First-principles data

| compound | space group | case | method | remark | result | observed |
|---|---|---|---|---|---|---|
| CdMgCl4 | C2/m, #12 | nanosheet, layer count 1 | optB86b-vdW | - | calculated band gap 4.2 eV | - |
| frankdicksonite (barium fluoride) | - | (111) facet, 3.6 Å slab | LDA | doubtful: it includes the strain energy of another functional's geometry | surface energy 0.5 J/m² | surface energy = 0.28 J/m² ((111) face, cleavage) |